Calculated properties

a mean-field microkinetic model on optB88-vdW//rev-vdW-DF2 (worse than guessing on published processes) run on CoSi2 film grown by thermal ALD from successive CoCl2, Si2Cl6 and H2 exposures, in that order, on Co/Si-terminated CoSi2(110), doses: 10 Pa for 2 s then 100 Pa for 10 s then 100 Pa for 10 s, with 5 s purges (remark: this model missed its lab check; growth may be false or begin too cold, as the functionals may put it too far downhill; growth from the precursor alone may be false; some by-products' volatility is assumed; self-limited growth, off the film's composition) finished: net areal density of Co atoms added per cycle at 100 °C = 3.1 atoms/nm², net areal density of Si atoms added per cycle at 100 °C = 0.00 atoms/nm², net areal density of Co atoms added per cycle at 200 °C = 2.3 atoms/nm², net areal density of Si atoms added per cycle at 200 °C = 0.069 atoms/nm²